When NaSrSb (P6_3/mmc) (-0.5% axial strain in the [1-100] direction) is calculated with rSCAN, the volume is 32.0 Å³ per atom. We ran HSE06 on Ta2Ir5Co (Amm2) ((001) plane strained biaxially by +1%) and found that its calculated band gap is 0.00 eV. When CdTlSbS (R3m) is calculated with BEEF-vdW, the density of states within about 0.2 eV of the Fermi level is 0.084 states/eV per atom. When BaTiTe3 (P3m1) is calculated with HSE06, the calculated band gap is 0.74 eV.